Computed values

Within PET-MAD-S 1.6 (machine-learned potential), InSb (space group Cmcm) (+1% biaxial strain in the (010) plane) (remark: doubtful) is found to have an E_strained − E_unstrained of -0.248 meV per atom and an average of the two in-plane principal stresses (tension taken as positive) of -0.229 GPa.
Within r2SCAN, Sc6TeSe (space group Amm2) (+3% biaxial strain in the (001) plane) is found to have an E_strained − E_unstrained of 18.61 meV per atom and an average of the two in-plane principal stresses (tension taken as positive) of 4.085 GPa.